Formula & Case & Method & Remark & Result \\
\hline
indium zinc oxide (amorphous, 1 In per 2 Zn) & O atom (bonded to 1 In and 3 Zn at 1.92 to 2.19 Å), quenched, defect-free, sample ID 7 & r²SCAN & such values missed their lab check; a learned potential made the glass & ¹⁷O C_Q 1.95 MHz; quadrupolar asymmetry parameter ηQ 0.64 \\
hydrogen transfer to the surface (SiHCl3* → SiCl3* + H*) on Si-terminated C54-TiSi2(111) with an initial F adatom density of 13.2 nm⁻² & slab cell with a surface area of 1.36 nm² & RPBE//rev-vdW-DF2 & the surface itself rearranges; the layer rearranges into a lower form than its reference; the barrier may be too high, as the path starts above the reactants' lowest state; counts from the reactant's rearranged layer; the top may be too high, as its layer is in a higher form than the reactant's; the search may have missed a lower arrangement of the layer; may include a further rebuilding of the surface; the layer is metastable; the reactant is unbound in this method, so this means little & energy barrier for the surface reaction from the adsorbed initial state 2.78 eV \\